Computed values

When Zr2Au3Al intermetallic in Fmmm is calculated with DFT-r2SCAN, the real relative permittivity (n² − k²) at 633 nm is -6.6 and the absorptive part ε_2 of the complex permittivity for 633 nm light is 24.

We ran DFT-r2SCAN on SrAu3Ga3 in Pmmn and found that its enthalpy of formation is -0.53 eV per atom.